Calculated properties

1. CrLi<sub>3</sub>O<sub>4</sub> (space group Pmn2<sub>1</sub>), point defect F<sub>O</sub> (site 2 of 3), 12.5% F doping: AM05 net μ<sub>spin</sub> per cell 3 μB, maximum local spin moment 1.687 μB
2. ordered Ga<sub>0.5</sub>Al<sub>0.5</sub>P(100) surface (space group Pmn2<sub>1</sub>), slab thickness = 5.8 Å: MACE-MPA-0+D3(BJ) (machine-learned potential) specific surface energy 0.97 J m-2
3. ordered HgS<sub>0.5</sub>Te<sub>0.5</sub>(11-20) surface (space group P3m1), slab thickness = 8.8 Å: PBEsol average distance from each atom to its closest neighbor 2.569 Å, slab thickness between the outermost nuclei 7.531 Å, closest atom–atom distance 2.482 Å
4. w-BN (space group P63mc): vdW-DF2 calculated band-gap energy 5.86 eV; vs expt.: BN (hexagonal, P63/mmc): band gap = 6.4 eV (approximate)
5. Ni<sub>9</sub>Fe<sub>2</sub>Mn(0001) surface (space group P-3m1), slab thickness = 6.1 Å: PBEsol net spin moment 1.25 Bohr magnetons per atom
6. AgLi<sub>2</sub>Sb (space group Cmcm), point defect Ge<sub>Sb</sub>, 1 of 8 replaced: PBE a 8.096 Å, cell length b 7.243 Å, length of lattice vector c 5.537 Å, mean dopant-site bond length (CN = 10) 2.867 Å, relative variation of the volume per atom -2.110 %
7. FeNaF<sub>3</sub> (space group Cmcm), point defect Li<sub>i</sub><sup>0</sup>, 30-atom supercell, referenced to the pure elements: PBE formation energy E<sub>f</sub> -0.48 eV
8. AgSbO<sub>3</sub> (space group R-3c): PBE calculated band-gap energy 0.00 eV; vs expt.: AgSbO3 (phase not stated): band gap = 2.3 eV
9. SnGeO4 (space group Pmn21), neutral Sn vacancy, 24-atom cell, from the pure elements: PBEsol formation energy E<sub>f</sub> 11.63 eV
10. ordered NiSb<sub>0.5</sub>As<sub>0.5</sub>(11-20) surface (space group P-6m2), slab thickness = 5.6 Å: r2SCAN calculated band-gap energy 0.00 eV
11. EuGe2-type CaSi<sub>2</sub>(11-20) surface, slab thickness = 11.6 Å: LDA density of states N(E) averaged over approximately E<sub>F</sub> ± 0.2 eV 0.225 states/eV per atom
12. AlGaInAs<sub>3</sub>(010) surface (space group Imm2), slab thickness = 10.3 Å: r2SCAN electron affinity χ 4.15 eV